{"formula": "beta-Si3N4", "sg": "P63/m", "case": "(0001) surface, 5.8 Å film", "xc": "HSE06@PBE", "calculated band-gap energy [eV]": 3.73, "lab value": "bulk Si3N4 (amorphous): band gap 5.0 eV (approximate value)"}
{"formula": "MgAl", "sg": "No. 51", "xc": "DFT-r2SCAN", "calculated band-gap energy [eV]": 0.00, "lab value": "MgAl (phase not stated): band gap 0 eV (metallic, no gap)"}